DFT results

In2AlAsSb2 (P1) / HSE06 (remark: doubtful) / optical constant n at 589 nm 4.169